Calculated properties

the reaction Ru(PhEt)(chd)* → Ru(cyclo[C(CHCH3)CHCHCHCHCH])(chd)* + H* on Ru(10-11), PhEt: ethylbenzene, chd: 1,3-cyclohexadiene by rev-vdW-DF2 (remark: this method puts whole depositions too far uphill) → reaction energy (each species adsorbed separately) -3.48 eV
the reaction CNH2* → CNH* + H* on Mo(321) by r2SCAN+rVV10//rev-vdW-DF2 (remark: not checked against measurements) → reaction energy (each species adsorbed separately) -0.82 eV